First-principles data

With r²SCAN+rVV10, we obtain for a vacuum-separated ZrO₂ (001) slab containing 6 cation layers and constructed from the monoclinic structure (space group P21/c) (with 1 NH3 taken up on each face per 27 Å² cell) (remark: not checked against measurements; sensitive to the arrangement of H; the k-mesh can miss a band edge) an average ionization potential of the two surfaces of 6.01 eV, an EA (average of both surfaces) of 2.31 eV and a theoretical electronic band gap (counting any surface states) of 3.70 eV. With r²SCAN, we obtain for a Zn atom (bonded to 3 O; 3.67 Å from the defect) at an O vacancy (charge +2; the missing O was bonded to 3 In; nearest metals In at 2.2 Å, In at 2.3 Å, In at 2.6 Å, Ga at 3.3 Å and Zn at 3.7 Å) in low-density a-InGaZnO₄ (ρ = 4.75 g/cm³) (remark: such values missed their lab check; a learned potential made the glass; includes a lasting rearrangement of the glass) a ⁶⁷Zn quadrupole coupling constant (C_Q) of 51.6 MHz and an EFG asymmetry parameter η of 0.68. With LDA, we obtain for Ca and Si co-doped wurtzite AlN (8.33% and 8.33% of cation sites, respectively) ((0001) film at +1% biaxial strain, one quasi-random Al40Ca4Si4N48 cell, uniform polarization reversal through the layered hexagonal structure) (remark: the same calculation in r2SCAN+rVV10 missed its lab check; real films switch at far lower fields) an ideal coercive field from the steepest point of the switching energy profile, forward of 34.1 MV/cm and an intrinsic switching field from the maximum slope of the energy path, backward of 34.4 MV/cm. Calculations on B-substituted Si₃Ge (P-4m2, 0.694% of Si atoms replaced, dopant density 2.5×10²⁰ cm⁻³) (ordered alloy, periodic array of neutral dopants, site beside 4 Si, at the undoped r2SCAN lattice, site symmetry -42m, no spin-orbit coupling) with r²SCAN (remark: the same calculation in HSE06 missed its lab check; another form is close in energy, and other methods may prefer it) yield an optical m* for p-type carriers of 0.319 m_e and an intraband plasma frequency of 1.04 eV.